TiV2O4 (Fd-3m), (210) surface; r2SCAN+rVV10; surface energy: 1.95 J/m²
orthorhombic Mg7SiN6 (Ibam), (112) slab; DFT (r2SCAN); surface energy: 1.54 J/m²
monoclinic Hf2CoSi2 (C2/m), (10-1) slab; DFT (r2SCAN); surface energy: 2.37 J/m²
orthorhombic LaOS (Cmce), (100) slab; r2SCAN+rVV10; surface energy: 0.85 J/m²